Simulation summary

Compound  Space group  Functional  Magnetic moment [μB/atom]
YIrGe  Pnma  r2SCAN  0.00
HfZrN  Cmmm  r2SCAN  0.00
NaAl2Ge2  P63/mmc  r2SCAN  0.00
CaAl2O4  Cmcm  r2SCAN  0.00